rev-vdW-DF2 predicts that Ge3SSe5 (space group #156) (same cell size and shape as Sn3SSe5) has a density of states within about 0.2 eV of the Fermi level of 0.527 states/eV per atom.
HISS predicts that Zn3Si (space group #25) (same cell size and shape as Cu3Si) has a density of states within about 0.2 eV of the Fermi level of 0.249 states/eV per atom and a mean Fermi velocity of 11.88 10⁵ m/s.
PBEsol+SOC predicts that Rh4Eu2AsP3 (space group #38) (remark: doubtful) has a density of states within about 0.2 eV of the Fermi level of 1.116 states/eV per atom.
GGA-PBEsol gives cubic FeBaO3 (space group #221) a density of states within about 0.2 eV of the Fermi level of 0.228 states/eV per atom, a spin polarisation near the Fermi level of -22.90 % and a largest spin moment on one atom of 2.755 μB.
r²SCAN gives Pb4SiGe3 (space group #156) (-2.25% biaxial strain in (10-10), no Poisson relaxation) a density of states within about 0.2 eV of the Fermi level of 0.114 states/eV per atom, an energy relative to the unstrained cell of 10.83 meV/atom and a mean in-plane stress, positive in tension of -2.623 GPa.
GGA-PBEsol predicts that TaIrPtZn (space group I-4m2) has a density of states within about 0.2 eV of the Fermi level of 0.264 states/eV per atom, a mean Fermi velocity of 3.327 10⁵ m/s, a shear modulus (Hill average) of 94.06 GPa, a Young's modulus (Hill average) of 252.2 GPa, an elastic constant C11 of 321.6 GPa and an elastic constant C12 of 245.8 GPa.
HSEsol gives Al5Ag (space group #47) a density of states within about 0.2 eV of the Fermi level of 0.276 states/eV per atom.
SCAN predicts that In4Pt (space group #221) (same cell size and shape as CoIn4) has a density of states within about 0.2 eV of the Fermi level of 0.446 states/eV per atom.
HISS predicts that Al7CdLa2 (space group #99) (remark: doubtful: the average over energy may be far from the value at the Fermi level itself, and can even change the other way) has a density of states within about 0.2 eV of the Fermi level of 0.346 states/eV per atom.
r²SCAN predicts that orthorhombic tungsten diphosphide (+2% (001) biaxial strain) has a density of states within about 0.2 eV of the Fermi level of 0.189 states/eV per atom, an energy relative to the unstrained cell of 14.93 meV/atom and a mean in-plane stress, positive in tension of 7.812 GPa.
N12 gives D019 InNi3 (+4.5% biaxial strain in (11-20), no Poisson relaxation) a density of states within about 0.2 eV of the Fermi level of 1.314 states/eV per atom, a spin polarisation near the Fermi level of -30.37 %, a largest spin moment on one atom of 0.143 μB, an energy relative to the unstrained cell of 48.64 meV/atom and a mean in-plane stress, positive in tension of 12.68 GPa.
r²SCAN gives CuSr2S3 (space group #71) (same cell size and shape as Ba2CuS3) a density of states within about 0.2 eV of the Fermi level of 0.124 states/eV per atom.
BEEF-vdW predicts that MnCa2O3 (space group #71) (same cell size and shape as Ca2CuO3) has a density of states within about 0.2 eV of the Fermi level of 0.172 states/eV per atom, a spin polarisation near the Fermi level of -22.17 % and a largest spin moment on one atom of 3.254 μB.
rVV10 gives manganese ditelluride (space group #164) a density of states within about 0.2 eV of the Fermi level of 0.572 states/eV per atom, a mean Fermi velocity of 4.262 10⁵ m/s, a spin polarisation near the Fermi level of 23.58 %, a shear modulus (Hill average) of 14.64 GPa, a Young's modulus (Hill average) of 38.64 GPa and an elastic constant C11 of 68.67 GPa.
HSE predicts that B19 PdTi (space group #51) has a density of states within about 0.2 eV of the Fermi level of 0.782 states/eV per atom and a mean Fermi velocity of 3.858 10⁵ m/s.
BEEF-vdW gives MoTiSi4 (space group #22) a density of states within about 0.2 eV of the Fermi level of 0.359 states/eV per atom.